When Ga_Hf point defect close to the interface of amorphous HfO2 on amorphous InGaZn4O7 (6.1 Å from interface 1 in a-HfO2, coordinated by 7 O) is calculated with HSE06 hybrid DFT (remark: one site in one model; includes a wider rearrangement of the stack; this method missed its lab check; includes rebonding), the mass-weighted displacement ΔQ between charge states +1 and -1 is 16.1 amu^½ Å.
We ran r2SCAN+rVV10 on the reaction H* + H* → H2(g) (recombinative desorption) at two neighbouring top atoms (Ga-H and Ga-H) on H-covered GaN(0001), with one In atom in the nearest like top site that isn't bonded to the site (H on three top atoms in four, 1.05 nm² cell) (remark: not checked against measurements; a state may be no true minimum) and found that its reaction energy ΔE before by-product desorption, products adsorbed is 2.20 eV and its desorption energy of the gas-phase product is 0.21 eV.
When the reaction Ru(cymene)(tmm)(g) + 28/3 HCHO(g) → Ru(s) + 7 C2H2(g) + 28/3 CO(g) + 37/3 H2(g) (cymene: p-cymene, tmm: trimethylenemethane) is calculated with CCSD(T) with measured sublimation enthalpies, the reaction enthalpy at 298 K is 14.92 eV.
When the reaction O-H* + Hf(OMe)4 → O-Hf(OMe)3* + MeOH (first ligand exchange) on hydroxylated α-Al2O3(0001) surface (15.3 bridging OH nm⁻²) (1.37 nm² slab cell) is calculated with rev-vdW-DF2//r2SCAN+rVV10 (remark: not checked against measurements), the adsorption energy before reaction (negative if bound) is -1.71 eV, the net reaction energy including product desorption, from separated reactants to separated products is -1.33 eV, the E(separated products, best site found) − E(separated reactants) is -1.41 eV, the reaction energy excluding product desorption (separated reactants to adsorbed products) is -2.01 eV and the desorption energy of the gas-phase product is 0.67 eV.
We ran DFT (PBEsol) on tetragonal (P42/nmc) Hf0.5Zr0.5O2 with Sr on 3.12% of the cation sites and compensating vacancies on 1.56% of the O sites (clamped to the polar phase's (111) plane at -3% biaxial strain, in its own lowest orientation, one quasi-random Zr16Hf15SrO63 cell) (remark: not checked against measurements; the tetragonal cell is distorted, and is tetragonal only on average) and found that its average high-frequency dielectric constant ε∞ is 5.13.
When cyclo[CCCHCHCH] adsorbed on Si-terminated ZrSi2(021) (axes c < a < b) is calculated with rev-vdW-DF2, the net Bader charge of the adsorbate is -1.81 e, the work function change upon adsorption at one adsorbate per 0.92 nm² is -0.37 eV and the upper end of the adsorbate's harmonic vibrational spectrum is 3127 cm-1.
When NiHfP (space group Pnma) (r2SCAN-optimized geometry with lattice parameters b < a < c) is calculated with HSE06 hybrid DFT, the ρλ along the a axis at constant λ is 16.4 ×10⁻¹⁶ Ω m², the (ρ₀λ)_b, constant mean free path is 29.1 ×10⁻¹⁶ Ω m², the ρλ along the c axis at constant λ is 25.5 ×10⁻¹⁶ Ω m² and the constant-mean-free-path ρλ (harmonic mean over the three principal axes) is 22.3 ×10⁻¹⁶ Ω m².
When gaseous RuF5 (name: ruthenium pentafluoride) is calculated with ωB97X-D3(BJ), the zero-point energy EZP is 0.319 eV, the lowest harmonic wavenumber ν̃_min is 122 cm-1 and the highest harmonic frequency ω_max is 767 cm-1.
We ran HSE06 hybrid DFT on polar orthorhombic (Pca21) ZrO2 with Sm on 12.5% of the cation sites and compensating vacancies on 3.12% of the O sites (stress-free, one quasi-random Zr28Sm4O62 cell) (remark: not checked against measurements; a more distorted form of the stress-free polar phase is lower) and found that its average high-frequency dielectric constant ε∞ is 4.53.
We ran r2SCAN meta-GGA on an In atom (bonded to 6 O; to 5 O without the defect; 3.42 Å from the defect) at interstitial H (charge -1; as a hydroxyl; nearest metals Ga at 2.3 Å, In at 2.7 Å, In at 2.7 Å, Zn at 3.1 Å and In at 3.2 Å) in amorphous In-Ga-Zn oxide (In:Ga:Zn = 3:1:2) (remark: such values missed their lab check, which had only other elements; a learned potential made the glass; metals trap two of the electrons, and in HSE06 such forms are almost never as stable as charge +1; includes a lasting rearrangement of the glass) and found that its ¹¹⁵In quadrupolar coupling constant C_Q is 142 MHz and its EFG tensor asymmetry is 0.78.
When the reaction CH3* + H* → CH2* + H2(g) (elimination from an adsorbed fragment; the group's H leaves with the other site's H, and its C atom bonds to that site) at two neighbouring top atoms (Si-CH3 and Si-H) on (0001)-oriented 4H-SiC with an otherwise H-saturated surface (periodic cell with a 0.98 nm² cross section) is calculated with r2SCAN+rVV10 (remark: its k-points omit Γ, so the gap may be too wide), the calculated electronic gap of the thin slab model with its surface states prior to the reaction step is 3.15 eV, the calculated thin-slab Eg at the TS including surface states is 2.62 eV and the calculated HOMO–LUMO gap of the thin slab after reaction (including surface states, any gaseous by-product removed) is 3.03 eV.
We ran PBEsol on r2SCAN geometries on an extra In atom in porous OSG (SiCOH) with CH3:Si = 2:3 (mean of per-cell minimum-energy sites) (remark: not checked against measurements; the glass is a bond-switching model; inside a band) and found that its (2+/+) defect level above the top of the valence band is -0.80 eV.
We ran r2SCAN+rVV10 on the etch step *NH2 + *NH → *N + NH3(g) (NH3 forming from NH2 and a neighbouring NH; once the site has reacted with 3 HF) on bare GaN(10-10) (0.99 nm² cell) (remark: not checked against measurements; a better way to the gas may need less; the initial surface may have a lower form) and found that its overall reaction barrier, taken as the greatest climb from any state to a later one on the energy profile including desorption is 4.48 eV.
We ran LDA on r2SCAN+rVV10 geometries on the short-circuited Mo(110)/Pca2_1-Hf0.5Zr0.5O2(001)/Mo(110) heterostructure (monodomain layer 8 cation planes thick, ordered cation sublattice, abrupt junctions, bcc Mo strained to be commensurate with the layer, P measured from cubic fluorite, H-rich upper interface (1/2 extra per outermost cation), polarized toward it) (remark: not checked against measurements; includes any change in the interface's reconstruction) and found that its energy change from the stoichiometric interface (relative to H2 at 0 K, uncorrected) is -0.91 eV per H added.
When the Ir adatom on fcc Ir(331) (ideal cut) is calculated with RPBE + transition-state theory with r2SCAN vibrations (remark: the same calculation in r2SCAN missed its lab check), the log₁₀(D∥ / cm² s⁻¹) of the defect at 300 °C, parallel to [-110] is -12.1, the common logarithm of the surface mass-transport product δD (cm³/s) for diffusion along [-110] at 100 °C is -33.9, the common logarithm of the surface mass-transport product δD (cm³/s) for diffusion along [-110] at 300 °C is -25.7 and the common logarithm of the surface mass-transport product δD (cm³/s) for diffusion along [-110] at 400 °C is -23.4.
We ran HSE06 on r2SCAN geometries on a Zn atom (bonded to 4 O; 3.29 Å from the defect) at interstitial H (charge -1; as H on metal; nearest metals Ga at 1.6 Å, In at 2.9 Å, Zn at 2.9 Å, In at 3.1 Å and Zn at 3.1 Å) in low-density non-crystalline InGaZnO4 (mass density 4.75 g/cm³) (remark: such values missed their lab check; a learned potential made the glass; the structure isn't a minimum in HSE06; usually not the lowest form at this charge; includes a lasting rearrangement of the glass) and found that its ⁶⁷Zn quadrupolar coupling constant C_Q is 27.3 MHz.